Calculated properties

According to MS1, N₅Nb₃Ta [No. 8] has an average DOS within approximately ±0.4 eV of the Fermi level of 0.210 states/eV per atom.
At the r2SCAN level, a neutral Ga-on-Zn antisite (site 3 of 3) in La2Zn4GaAl3 [P-4m2] (30-atom cell) shows an average DOS within approximately ±0.4 eV of the Fermi level of 0.272 states/eV per atom.
At the PBEsol level, a nickel substitutional on aluminum (NiAl) in Al₃Pt₂Y [No. 191] (substituted fraction x = 1/18) shows an average DOS within approximately ±0.4 eV of the Fermi level of 0.435 states/eV per atom.
At the PBEsol level, InPd₂Yb₂ [No. 127] (remark: doubtful: the average over energy may be far from the value at the Fermi level itself, and can even change the other way) shows an average DOS within approximately ±0.4 eV of the Fermi level of 4.967 states/eV per atom.
According to HSE06, a cobalt substitutional on nickel (CoNi) (site 3 of 3) in CrNi₇ [No. 187] (substituted fraction x = 1/21) (remark: doubtful: the cell isn't fully relaxed) has an average DOS within approximately ±0.4 eV of the Fermi level of 0.322 states/eV per atom, a DOS spin polarization near EF of -1.64 %, a net spin magnetisation per cell of 30.83 μB and a largest on-site spin moment of 3.530 μB.
According to r2SCAN+SOC, a neutral missing carbon atom (VC) (site 1 of 2) in C₃In₂N₃Zr₈ [No. 164] (supercell size: 48 atoms) has an average DOS within approximately ±0.4 eV of the Fermi level of 0.314 states/eV per atom.
At the LDA level, Au₅In [No. 10] shows an average DOS within approximately ±0.4 eV of the Fermi level of 0.307 states/eV per atom.
According to PBEsol, BCaNRu [No. 129] has an average DOS within approximately ±0.4 eV of the Fermi level of 0.517 states/eV per atom.
At the r2SCAN+SOC level, a cadmium substitutional on indium (CdIn) in BGaIn₂Sb₄ [No. 25] (substituted fraction x = 1/8) shows an average DOS within approximately ±0.4 eV of the Fermi level of 0.170 states/eV per atom.
According to HSE06, AuNi₂Sn [No. 139] (remark: doubtful) has an average DOS within approximately ±0.4 eV of the Fermi level of 0.333 states/eV per atom.
According to PBEsol, a neutral B interstitial in Ca2MgGa3Al4 [P-4m2] (30-atom cell) has an average DOS within approximately ±0.4 eV of the Fermi level of 0.310 states/eV per atom.
According to PBEsol, a neutral iridium antisite on the tantalum site (IrTa) in Ir₂LaTa₂ [No. 139] (supercell size: 25 atoms) has an average DOS within approximately ±0.4 eV of the Fermi level of 0.692 states/eV per atom.